We ran r2SCAN+rVV10 on Cs2CoSeSF [Cm] (+2% uniaxial strain along [11-20]) and found that its cell volume per atom is 23.0 Å³ per atom.
We ran r2SCAN-L on Pd₂Ni [Pnma, #62] (spin-polarized, FM) (remark: doubtful: it includes the strain energy of another functional's geometry) and found that its E_form is 0.03 eV atom⁻¹.
When BaAu₂HfS₄ [I222, #23] is calculated with HSE06 hybrid DFT, the calculated E_g is 2.08 eV.
We ran optB88-vdW on C14H8Hg2I4S6 [P-1] (+1.5% biaxial strain in the (001) plane) and found that its calculated E_g is 1.84 eV.